La2Si3O9 (P63/m) by PBE0 => net magnetic moment 0.00 μB per atom
Al2SnO5 (P-1) by r2SCAN => net magnetic moment 0.00 μB per atom
Ti2Sn3O10 (P-421m) by r2SCAN => net magnetic moment 0.00 μB per atom
YIr2P (I41/amd) by r2SCAN => net magnetic moment 0.00 μB per atom